Simulation summary

| Crystal | System | Functional | Remark | s-projected atomic spin population (PAW sphere) [electrons] | Atomic p spin population (PAW sphere) [electrons] | on-site d spin population (PAW sphere) [electrons] |
|---|---|---|---|---|---|---|
| amorphous InGaZnO4 | In atom (neighbours O at 2.05, 2.12, 2.23 and 2.29 Å; nearest metal Zn at 3.17 Å; 3.93 Å from the defect) at an O vacancy holding one H (charge 0; as H on metal; the missing O was bonded to 3 In; nearest metals In at 2.0 Å, In at 2.2 Å, In at 2.3 Å, Zn at 3.1 Å and In at 3.1 Å) | LAK on r2SCAN geometries | a learned potential made the glass; the structure isn't a minimum in HSE06; it may ionize in a larger cell; this form is never the stable one in HSE06 | 0.024 | 0.021 | 0.007 |
| amorphous phase of In-Ga-Zn-O with 1:2:1 cation stoichiometry | In atom (neighbours O at 2.08, 2.10, 2.15, 2.20, 2.36 and 2.54 Å; nearest metal Ga at 3.06 Å; 4.1 Å from the defect) at an O vacancy holding one H (charge 0; as H on metal; the missing O was bonded to 1 In, 1 Ga and 1 Zn; nearest metals Zn at 1.7 Å, Ga at 2.0 Å, In at 2.6 Å, Ga at 3.1 Å and Ga at 3.3 Å) | r²SCAN | a learned potential made the glass; it may ionize in a larger cell; this form is never the stable one in HSE06 | 0.003 | 0.000 | 0.000 |
| amorphous phase of In-Ga-Zn-O with 1:4:1 cation stoichiometry | In atom (neighbours O at 2.07, 2.10, 2.12, 2.13 and 2.14 Å; nearest metal Ga at 3.30 Å; 3.12 Å from the defect) at an O vacancy with one H 2.2 Å away (charge 0; as H on metal; the missing O was bonded to 3 Ga; the metals nearest to the vacant site are Ga at 1.6 Å, Ga at 1.7 Å, Ga at 2.4 Å, Ga at 3.7 Å and Ga at 3.7 Å) | HSE06 on r2SCAN geometries | a learned potential made the glass; this form is never the stable one in HSE06 | -0.001 | 0.000 | 0.001 |
| amorphous Ga-Zn oxide (Ga:Zn = 2:1) | Ga atom (neighbours O at 1.85 and 1.92 Å; H at 1.69 Å; nearest metal Zn at 3.21 Å; 1.69 Å from the defect) with the most spin in its sphere at an O vacancy holding one H (charge 0; as H on metal; the missing O was bonded to 2 Ga and 1 Zn; nearest metals Zn at 1.7 Å, Ga at 2.1 Å, Ga at 2.5 Å, Ga at 3.0 Å and Ga at 3.2 Å) | LAK on r2SCAN geometries | a learned potential made the glass; it may ionize in a larger cell; this form is never the stable one in HSE06 | 0.153 | 0.100 | 0.001 |